Q: What does HSE12s give for In<sub>2</sub>AgCdSr<sub>2</sub> [Cm]?
A: The average DOS within approximately ±0.4 eV of the Fermi level is 0.368 states/eV per atom and the mixing energy relative to SrAgIn and SrCdIn in the Imm2 structure is -5.535 meV/atom.

Task: estimate the DFT-PBEsol result for Ni<sub>2</sub>YSiAs [Fmm2].
Answer: average DOS within approximately ±0.4 eV of the Fermi level 0.511 states/eV per atom and largest normal-mode wavenumber at the simulation cell's Brillouin-zone center 376.0 cm⁻¹

Q: What does LDA (VWN) give for Pd6CuAu2Zn3 [Cmmm]?
A: The average DOS within approximately ±0.4 eV of the Fermi level is 0.295 states/eV per atom.

Q: What does DFT (r2SCAN) give for Sn<sub>3</sub>WS<sub>6</sub>Te<sub>2</sub> [P3m1]?
A: The average DOS within approximately ±0.4 eV of the Fermi level is 0.198 states/eV per atom.

Q: What does N12 give for ordered Ta<sub>0.25</sub>Nb<sub>0.75</sub>C [I4/mmm]?
A: The average DOS within approximately ±0.4 eV of the Fermi level is 0.343 states/eV per atom.

Task: estimate the hybrid DFT (HSE06) result for Cu<sub>2</sub>Ni [Cmcm] (using the TiCu<sub>2</sub> cell parameters).
Answer: average DOS within approximately ±0.4 eV of the Fermi level 0.346 states/eV per atom and largest normal-mode wavenumber at the simulation cell's Brillouin-zone center 167.7 cm⁻¹

Q: What does DFT (LDA) give for La2MgScNi4Ga4 [#12]?
A: The average DOS within approximately ±0.4 eV of the Fermi level is 0.751 states/eV per atom.

Task: estimate the hybrid DFT (HSE06) result for Pt<sub>2</sub>Pd<sub>2</sub>Ge [Pm].
Answer: average DOS within approximately ±0.4 eV of the Fermi level 0.394 states/eV per atom and mixing energy relative to Pd<sub>4</sub>Ge and Pt<sub>4</sub>Ge in the Cmmm structure -6.179 meV/atom

Q: What does HISS give for RuNiZnCa<sub>2</sub> [Cm]?
A: The average DOS within approximately ±0.4 eV of the Fermi level is 0.374 states/eV per atom, the spin polarisation near the Fermi level is -6.25 % and the highest spin moment of any atom is 1.010 μ_B.

Task: estimate the hybrid DFT (HSE06) result for HfTi2C3 [P3m1].
Answer: average DOS within approximately ±0.4 eV of the Fermi level 0.080 states/eV per atom

Q: What does PBEsol+SOC give for In7Pb2 [P-31m]?
A: The average DOS within approximately ±0.4 eV of the Fermi level is 0.472 states/eV per atom.

Task: estimate the hybrid DFT (HSE06) result for MnOs2Al3 [Cmmm] (on the lattice of MnFe2Al3).
Answer: average DOS within approximately ±0.4 eV of the Fermi level 0.362 states/eV per atom and highest spin moment of any atom 3.749 μ_B

Task: estimate the HSEsol result for Al<sub>4</sub>AuAgCa<sub>6</sub> [I4/mmm].
Answer: average DOS within approximately ±0.4 eV of the Fermi level 0.446 states/eV per atom

Q: What does DFT (LDA) give for InAgSe<sub>2</sub> [C2/m]?
A: The average DOS within approximately ±0.4 eV of the Fermi level is 0.360 states/eV per atom.

Q: What does DFT (r2SCAN) give for SnAu<sub>2</sub>Ag<sub>2</sub> [Cm]?
A: The average DOS within approximately ±0.4 eV of the Fermi level is 0.276 states/eV per atom, the largest normal-mode wavenumber at the simulation cell's Brillouin-zone center is 130.8 cm⁻¹ and the mixing energy relative to Ag<sub>4</sub>Sn and Au<sub>4</sub>Sn in the I4/m structure is -46.43 meV/atom.

Q: What does hybrid DFT (HSE06) give for Al<sub>4</sub>Co<sub>6</sub>NbTa [I4/mmm]?
A: The average DOS within approximately ±0.4 eV of the Fermi level is 0.343 states/eV per atom, the largest normal-mode wavenumber at the simulation cell's Brillouin-zone center is 416.9 cm⁻¹ and the mixing energy relative to NbCo<sub>3</sub>Al<sub>2</sub> and TaCo<sub>3</sub>Al<sub>2</sub> in the P4/mmm structure is -0.323 meV/atom.